DFT results

compound, system, functional, remark, result
gaseous W(PH3)⁻, "rearranged, anion of: (phosphine)tungsten", ωB97M-V//ωB97X-D3(BJ), -, spin multiplicity of the lowest electronic state 4
gaseous WF4(NH2)⁺, cation of: amidotetrafluorotungsten, ωB97M-V//ωB97X-D3(BJ), -, spin multiplicity of the lowest electronic state 1
gaseous Ti(NMe2)2, name: bis(dimethylamido)titanium, ωB97M-V//ωB97X-D3(BJ), -, spin multiplicity of the lowest electronic state 3
gaseous NiS⁻, anion of: nickel monosulfide, ωB97M-V//ωB97X-D3(BJ), a ground state's spin is unsure, spin multiplicity of the lowest electronic state 2
gaseous GaMe(OMe)⁻, anion of: methoxo(methyl)gallium, ωB97M-V//ωB97X-D3(BJ), -, spin multiplicity of the lowest electronic state 1
gaseous MoMeCl3, name: trichloro(methyl)molybdenum, ωB97M-V//ωB97X-D3(BJ), -, spin multiplicity of the lowest electronic state 3
gaseous Mo(HCOO)(OH)Br2, -, ωB97M-V//ωB97X-D3(BJ), -, spin multiplicity M of the ground electronic state 3
gaseous Mo(PhEt)(CO)3, PhEt: ethylbenzene, ωB97M-V//PBE0-D3(BJ), -, "ground-state spin multiplicity, M = 2S + 1 1"
gaseous PbEt, -, ωB97M-V//PBE0-D3(BJ), -, "ground-state spin multiplicity, M = 2S + 1 2"
gaseous Ta(NtBu)(NEt2)⁻, anion of: (tert-butylimido)(diethylamido)tantalum, ωB97M-V//ωB97X-D3(BJ), -, spin multiplicity of the lowest electronic state 2
gaseous HfBr, -, ωB97M-V//PBE0-D3(BJ), spin-orbit coupling is treated only roughly, "ground-state spin multiplicity, M = 2S + 1 2"
gaseous Co(acac)3, acac: acetylacetonato, ωB97M-V//PBE0-D3(BJ), -, "ground-state spin multiplicity, M = 2S + 1 1"